[DFT (LDA)] CsRbCu2H4 (F-43m): volume = 14.3 Å^3/atom
[HSE06+D3] ZrTeSe4 (C2/m), -1.5% (100) biaxial strain: a = 14.24 Å, cell parameter along the b axis = 3.780 Å, unit cell dimension c = 6.679 Å, density ρ = 5.578 g/cm³, avg. NN distance r_NN = 2.695 Å, shortest Te–X distance (X in the first shell) = 2.740 Å
[PET-OMat-S (machine-learned potential)] NiCo2Si2 (Pmma): formation energy = -0.45 eV per atom
[WC] InGaBi2 (Pmm2), on the lattice of InGaSb2: near-Fermi-level density of states (DOS, window half-width ≈ 0.2 eV) = 0.406 states/eV per atom, ⟨v_F⟩ = 10.02 10⁵ m/s
[HSE06+D3(BJ)] C32H30O8S2 (P-1), at a pressure of 1 GPa: theoretical lowest direct band-gap energy E_dir = 1.200 eV, hole effective mass (harmonic mean over directions) = 5.759 m_e
[rVV10+SOC] PuNTe (P4/nmm): near-Fermi-level density of states (DOS, window half-width ≈ 0.2 eV) = 1.629 states/eV per atom, maximum local spin moment = 3.692 μ_B, maximum absolute local orbital moment = 1.619 μ_B
[DFT-PBEsol] Y2NiPdSi (Imm2): near-Fermi-level density of states (DOS, window half-width ≈ 0.2 eV) = 0.730 states/eV per atom
[hybrid DFT (HSE06)] WTeO6 (P-3): median energy of optical excitations = 6.364 eV
[DFT (LDA)] C5H5Cl3Ti (P2_1/m), at a pressure of 1.5 GPa: hole effective mass (harmonic mean over directions) = 4.210 m_e
[TPSS] Ti2VAu (P42/mmc): near-Fermi-level density of states (DOS, window half-width ≈ 0.2 eV) = 0.812 states/eV per atom
[DFT-PBEsol] CoPd2NiSi4 (Pm): volume = 13.1 Å^3/atom
[DFT-PBEsol] Sr4SeTe3 (Cmmm), constrained to the Ca4SeTe3 lattice: theoretical lowest direct band-gap energy E_dir = 1.071 eV
[hybrid DFT (HSE06)] Cs2NiIClBr2 (Pm): volume = 43.6 Å^3/atom
[DFT-PBEsol] CuMoO4-III, +2% (001) biaxial strain (remark: doubtful): elastic strain energy = 4.479 meV/atom, mean in-plane stress (negative in compression) = 3.830 GPa
[vdW-DF-cx] LuCoGaO4 (Cm), at a pressure of 12 GPa: net magnetization = 0.00 μB/atom
[MACE-MPA-0 (machine-learned potential)] CuAgNi2Al2 (Amm2) (remark: doubtful: it relaxed to a cell whose proportions differ from the given one's by over 8%): formation energy = -0.28 eV per atom